| crystal | symmetry | case | functional | result |
|---|---|---|---|---|
| Y2Al | I4/mcm | on the lattice of Y2Ga | DFT-r2SCAN | density of electronic states g(E) within roughly 0.2 eV on either side of the Fermi level 1.279 states/eV per atom; directionally averaged bare plasma frequency 3.179 eV; ω<sub>p</sub> (basal plane) 2.682 eV; c-axis unscreened plasma energy 3.992 eV; ρ × λ (directional average) 15.55 10⁻¹⁶ Ω m²; (ρλ)_ab 17.59 10⁻¹⁶ Ω m² |
| Hf<sub>4</sub>SnPN<sub>2</sub> | P-6m2, hexagonal | - | AM05 | density of electronic states g(E) within roughly 0.2 eV on either side of the Fermi level 0.282 states/eV per atom |
| LaBiAl<sub>2</sub>O<sub>6</sub> | R3, rhombohedral | - | DFT-HSE06 | calculated lowest direct band-gap energy E<sub>dir</sub> 4.829 eV |
| Hf<sub>2</sub>PdSi<sub>2</sub> | Immm, orthorhombic | - | DFT-PBEsol | compression modulus 173 GPa |